Relaxed structures from a DFT study of vanadium (V, which isn't a vacancy) on Si's site next to interstitial C in SiC (P63mc); 4H polytype

They can include metastable forms, forms that only their symmetry keeps from distorting, and reference structures, such as a clean host or a free molecule. Many lattices were held, and may come from another functional. Learned potentials proposed many of the starting structures, and made any amorphous part.

A supercell with the defect (49 C, 47 Si and 1 V atoms, charge +1, net moment 2 μB), relaxed in r2SCAN:
97
Lattice="9.2337 5.3311 0 -9.2337 5.3311 0 0 5.3311 10.0772" pbc="T T T"
Si -6.156 5.327 0.02
Si -3.063 5.327 0.014
Si 3.078 5.332 0.009
Si -4.61 7.997 0
Si -0.014 10.658 0.014
C 1.533 2.636 1.868
C -1.535 2.665 1.888
C -6.156 5.327 1.902
C -3.073 5.327 1.895
C -0.033 5.341 1.854
C 6.187 5.34 1.856
C -4.611 7.968 1.869
C -1.544 7.996 1.888
C 1.507 8.016 1.867
C 4.648 8.015 1.867
C -0.005 10.658 1.894
C 3.076 5.332 1.954
Si -0.008 1.763 2.525
Si -1.55 4.438 2.525
Si 1.434 4.385 2.455
Si 4.721 4.386 2.458
Si -4.606 4.454 2.529
Si -6.155 7.104 2.521
Si -3.069 7.095 2.525
Si -0.009 7.108 2.516
Si 6.165 7.108 2.516
Si 3.078 7.229 2.452
Si -1.528 9.769 2.525
Si 1.529 9.785 2.529
V 3.074 5.336 4.2
C 1.371 4.346 4.312
C 3.079 7.304 4.31
C -4.452 9.679 4.313
C -1.557 4.44 4.417
C -6.155 7.111 4.414
C -3.067 7.091 4.417
C 0.003 7.104 4.409
C 6.155 7.105 4.41
C -1.52 9.771 4.417
C 1.529 9.79 4.42
C 4.629 9.791 4.42
C -0.009 12.42 4.416
Si -3.076 5.331 5.04
Si -0.023 5.33 5.031
Si -7.707 7.977 5.033
Si -4.604 7.978 5.034
Si -1.539 7.997 5.033
Si 1.529 8.016 5.032
Si 4.629 8.016 5.032
Si 7.696 7.997 5.032
Si -3.056 10.661 5.031
Si 0 10.662 5.04
Si 3.078 10.662 5.036
C 3.077 5.331 5.94
C 0.007 5.33 6.924
C -4.619 8.002 6.931
C -1.539 7.998 6.921
C 1.545 7.989 6.93
C 4.611 7.989 6.93
C -3.086 10.66 6.923
C 0 10.663 6.928
C 3.077 10.66 6.928
C 6.156 10.663 6.928
C -1.539 13.329 6.92
C 1.54 13.334 6.93
C -6.156 10.66 7.263
Si -1.543 6.224 7.552
Si 1.458 6.262 7.638
Si -6.157 8.794 7.641
Si -3.074 8.886 7.558
Si -0.006 8.89 7.553
Si 3.077 8.889 7.565
Si 6.16 8.89 7.553
Si 1.537 11.544 7.558
Si 4.616 11.544 7.559
Si -4.538 11.593 7.639
Si -1.537 11.555 7.551
Si -0.006 14.218 7.557
C -1.534 6.226 9.442
C -3.072 8.89 9.447
C 0 8.887 9.446
C 6.155 8.888 9.446
C -1.546 11.557 9.441
C -0.008 14.221 9.447
C 1.52 6.223 9.496
C -6.156 8.862 9.502
C 3.077 8.886 9.466
C 4.616 11.55 9.461
C -4.599 11.554 9.497
C 1.538 11.551 9.46
Si -4.595 7.996 10.076
Si -1.535 7.998 10.073
Si 1.532 7.997 10.076
Si -0.014 10.667 10.053
Si 6.169 10.666 10.054
Si -1.543 13.329 10.073
Si 1.517 13.327 10.076

A supercell with the defect (49 C, 47 Si and 1 V atoms, charge +1, net moment 2 μB), relaxed in HSE06:
97
Lattice="9.2337 5.3311 0 -9.2337 5.3311 0 0 5.3311 10.0772" pbc="T T T"
Si -6.156 5.327 0.018
Si -3.063 5.327 0.014
Si 3.078 5.332 0.013
Si -4.61 7.997 -0.001
Si -0.014 10.658 0.014
C 1.532 2.636 1.868
C -1.535 2.665 1.889
C -6.156 5.327 1.901
C -3.073 5.328 1.895
C -0.033 5.341 1.855
C 6.187 5.34 1.856
C -4.611 7.968 1.869
C -1.544 7.996 1.888
C 1.507 8.016 1.867
C 4.648 8.016 1.867
C -0.005 10.658 1.894
C 3.076 5.332 1.959
Si -0.009 1.763 2.525
Si -1.55 4.438 2.525
Si 1.432 4.384 2.457
Si 4.723 4.385 2.461
Si -4.607 4.454 2.529
Si -6.155 7.104 2.521
Si -3.069 7.095 2.525
Si -0.009 7.108 2.516
Si 6.165 7.108 2.517
Si 3.078 7.23 2.455
Si -1.528 9.769 2.525
Si 1.53 9.785 2.529
V 3.074 5.335 4.198
C 1.374 4.348 4.316
C 3.079 7.301 4.314
C -4.454 9.68 4.318
C -1.558 4.44 4.417
C -6.155 7.11 4.414
C -3.067 7.091 4.417
C 0.003 7.104 4.409
C 6.155 7.105 4.41
C -1.52 9.771 4.417
C 1.53 9.791 4.42
C 4.628 9.791 4.42
C -0.01 12.42 4.416
Si -3.076 5.331 5.039
Si -0.024 5.329 5.03
Si -7.708 7.976 5.032
Si -4.603 7.977 5.033
Si -1.539 7.997 5.032
Si 1.529 8.017 5.031
Si 4.628 8.017 5.031
Si 7.696 7.997 5.031
Si -3.055 10.66 5.03
Si 0 10.662 5.039
Si 3.078 10.662 5.035
C 3.078 5.331 5.937
C 0.005 5.33 6.923
C -4.618 8.001 6.931
C -1.539 7.998 6.921
C 1.544 7.991 6.93
C 4.611 7.991 6.93
C -3.085 10.66 6.923
C 0 10.663 6.928
C 3.077 10.66 6.928
C 6.155 10.663 6.929
C -1.54 13.329 6.92
C 1.539 13.333 6.93
C -6.155 10.66 7.254
Si -1.544 6.225 7.552
Si 1.453 6.265 7.636
Si -6.157 8.788 7.64
Si -3.073 8.886 7.558
Si -0.007 8.891 7.553
Si 3.077 8.89 7.566
Si 6.16 8.891 7.553
Si 1.537 11.544 7.559
Si 4.616 11.543 7.56
Si -4.533 11.596 7.638
Si -1.536 11.556 7.551
Si -0.007 14.218 7.558
C -1.534 6.226 9.442
C -3.071 8.891 9.447
C 0 8.887 9.446
C 6.155 8.888 9.446
C -1.546 11.557 9.441
C -0.008 14.222 9.447
C 1.521 6.222 9.494
C -6.156 8.864 9.5
C 3.077 8.887 9.468
C 4.615 11.55 9.462
C -4.6 11.553 9.495
C 1.539 11.55 9.461
Si -4.594 7.996 10.076
Si -1.535 7.998 10.073
Si 1.532 7.997 10.076
Si -0.014 10.667 10.053
Si 6.169 10.667 10.054
Si -1.543 13.329 10.073
Si 1.517 13.328 10.075

A supercell with the defect (49 C, 47 Si and 1 V atoms, charge +1, net moment 2 μB), relaxed in PBEsol:
97
Lattice="9.2337 5.3311 0 -9.2337 5.3311 0 0 5.3311 10.0772" pbc="T T T"
Si -6.155 5.327 0.02
Si -3.063 5.327 0.016
Si 3.078 5.332 0.008
Si -0.014 10.658 0.015
C 1.535 2.635 1.869
C -1.534 2.665 1.889
C -6.156 5.325 1.904
C -3.073 5.327 1.897
C -0.034 5.343 1.854
C 6.187 5.342 1.855
C -4.613 7.967 1.87
C -1.546 7.997 1.889
C 1.504 8.016 1.868
C 4.651 8.015 1.868
C -0.006 10.658 1.896
C 3.076 5.332 1.951
Si 3.078 7.227 2.449
Si -0.007 1.764 2.526
Si -1.548 4.438 2.527
Si 1.436 4.387 2.452
Si 4.719 4.387 2.456
Si -4.607 4.452 2.531
Si -6.155 7.102 2.523
Si -3.07 7.096 2.527
Si -0.011 7.108 2.517
Si 6.167 7.108 2.518
Si -1.53 9.769 2.527
Si 1.53 9.784 2.531
V 3.074 5.337 4.181
C 1.379 4.351 4.313
C 3.08 7.296 4.31
C -4.46 9.683 4.315
C -1.554 4.44 4.418
C -6.155 7.109 4.415
C -3.069 7.093 4.418
C 0.002 7.105 4.409
C 6.157 7.106 4.411
C -1.523 9.772 4.418
C 1.53 9.788 4.421
C 4.629 9.788 4.421
C -0.007 12.421 4.417
Si -3.075 5.331 5.04
Si -0.021 5.332 5.034
Si -7.704 7.978 5.036
Si -4.607 7.979 5.037
Si -1.54 7.997 5.034
Si 1.528 8.013 5.035
Si 4.631 8.013 5.035
Si 7.698 7.998 5.033
Si -3.058 10.664 5.033
Si 0 10.661 5.04
Si 3.078 10.66 5.037
C 3.077 5.332 5.923
C 0.008 5.329 6.924
C -4.619 8.003 6.931
C -1.539 7.998 6.921
C 1.546 7.989 6.93
C 4.609 7.989 6.93
C -3.087 10.66 6.923
C 0 10.663 6.929
C 3.077 10.66 6.927
C 6.156 10.663 6.929
C -1.54 13.329 6.92
C 1.54 13.335 6.93
C -6.156 10.66 7.259
Si -1.542 6.224 7.551
Si 1.461 6.26 7.637
Si -6.157 8.798 7.641
Si -3.074 8.886 7.558
Si -0.005 8.89 7.553
Si 3.077 8.89 7.565
Si 6.159 8.889 7.553
Si 1.538 11.546 7.558
Si 4.616 11.545 7.558
Si -4.541 11.591 7.638
Si -1.538 11.556 7.55
Si -0.007 14.218 7.557
C -1.533 6.226 9.441
C -3.07 8.891 9.447
C 0.001 8.887 9.446
C 6.154 8.888 9.446
C -1.547 11.557 9.44
C -0.009 14.222 9.447
C 1.521 6.222 9.499
C -6.156 8.863 9.505
C 3.077 8.886 9.466
C -4.599 11.553 9.5
C 1.539 11.551 9.459
C 4.616 11.55 9.46
Si -4.594 7.996 10.075
Si -1.534 7.998 10.073
Si 1.533 7.997 10.075
Si -0.014 10.667 10.051
Si 6.169 10.667 10.052
Si -4.61 13.328 10.076
Si -1.544 13.329 10.073
Si 1.516 13.327 10.074

A supercell with the defect (49 C, 47 Si and 1 V atoms, charge +1, net moment 2 μB), relaxed in RPBE:
97
Lattice="9.2337 5.3311 0 -9.2337 5.3311 0 0 5.3311 10.0772" pbc="T T T"
Si -6.155 5.327 0.021
Si -3.062 5.327 0.016
Si 3.078 5.332 0.007
Si -0.015 10.658 0.015
C 1.535 2.634 1.868
C -1.534 2.665 1.889
C -6.156 5.325 1.904
C -3.073 5.327 1.897
C -0.034 5.343 1.853
C 3.076 5.332 1.947
C 6.188 5.343 1.854
C -4.613 7.966 1.869
C -1.545 7.997 1.888
C 1.503 8.016 1.867
C 4.652 8.015 1.867
C -0.006 10.658 1.896
Si 3.078 7.229 2.447
Si -0.007 1.764 2.526
Si -1.548 4.438 2.527
Si 1.434 4.386 2.45
Si 4.72 4.387 2.454
Si -4.606 4.452 2.531
Si -6.155 7.103 2.523
Si -3.07 7.096 2.527
Si -0.011 7.108 2.517
Si 6.167 7.108 2.518
Si -1.529 9.769 2.527
Si 1.53 9.784 2.531
V 3.074 5.337 4.188
C 1.371 4.346 4.312
C 3.079 7.305 4.309
C -4.452 9.679 4.314
C -1.556 4.44 4.417
C -6.155 7.11 4.415
C -3.068 7.092 4.418
C 0.003 7.104 4.409
C 6.156 7.105 4.41
C -1.521 9.771 4.417
C 1.529 9.79 4.421
C 4.629 9.79 4.421
C -0.009 12.42 4.417
Si -3.076 5.331 5.04
Si -0.023 5.332 5.033
Si -7.706 7.977 5.035
Si -4.605 7.978 5.036
Si -1.54 7.997 5.033
Si 1.527 8.015 5.034
Si 4.631 8.015 5.034
Si 7.697 7.997 5.032
Si -3.056 10.663 5.033
Si 0 10.661 5.04
Si 3.078 10.661 5.036
C 3.077 5.332 5.934
C 0.007 5.329 6.923
C -4.619 8.003 6.931
C -1.539 7.998 6.921
C 1.545 7.989 6.93
C 4.61 7.989 6.93
C -3.087 10.66 6.923
C 0 10.663 6.929
C 3.077 10.66 6.927
C 6.156 10.663 6.929
C -1.54 13.329 6.92
C 1.54 13.335 6.93
C -6.156 10.66 7.269
Si -1.542 6.224 7.551
Si 1.459 6.262 7.639
Si -6.157 8.794 7.643
Si -3.073 8.886 7.558
Si -0.005 8.89 7.553
Si 3.077 8.89 7.565
Si 6.159 8.89 7.553
Si 1.537 11.546 7.558
Si 4.616 11.545 7.558
Si -4.538 11.593 7.64
Si -1.538 11.555 7.551
Si -0.007 14.218 7.557
C -1.533 6.226 9.441
C -3.07 8.891 9.447
C 0 8.887 9.446
C 6.154 8.888 9.446
C -1.546 11.557 9.44
C -0.009 14.222 9.446
C 1.52 6.222 9.5
C -6.156 8.862 9.506
C 3.077 8.886 9.465
C 4.616 11.55 9.459
C -4.599 11.553 9.501
C 1.539 11.551 9.458
Si -4.593 7.995 10.074
Si -1.534 7.998 10.073
Si 1.533 7.997 10.075
Si -0.014 10.667 10.05
Si 6.169 10.667 10.051
Si -4.61 13.328 10.076
Si -1.544 13.329 10.073
Si 1.516 13.327 10.074
